Computed values

Task: estimate the r²SCAN result for Zn3Fe2GeS8 [Pc].
Answer: volume per atom 20.9 Å³/atom

Q: What does r²SCAN give for Na8GeO3N2 [P1]?
A: The volume per atom is 15.1 Å³/atom.